DFT results

crystal; symmetry; experimental value; functional; remark; E_form [eV atom⁻¹]
ScGe₂BiS₅; #160; -; rev-vdW-DF2; -; -0.81
Ga₃O; #182; -; r²SCAN; -; -0.28
Pb₄SnSe₄Te; #160; -; r²SCAN+rVV10; -; -0.59
AgPt₄Ca₂Sb₃; #115; -; LDA; doubtful: it includes the strain energy of another functional's geometry; -0.63
Co₇Mo₂Nb₄; #160; -; PBEsol; -; -0.17
V₄N; #221; -; r²SCAN; -; -0.53
NbHfSr₂Se₆; #123; -; PBEsol; -; -1.23
GaNiCo₈Ti₂; #156; -; r²SCAN; doubtful: it includes the strain energy of another functional's geometry; -0.09
BiYCs₂S₄; #10; -; HSE06; -; -1.41
strontium nitride; #12; Sr3N2 (phase not stated): formation enthalpy -93.5 kcal/mol (298 K); PBEsol; -; -0.59
Ga7Sb3As4; R3m; -; MACE-MPA-0 (machine-learned potential); -; -0.24
MnCaF₆; #148; -; RPA@r²SCAN; -; -3.09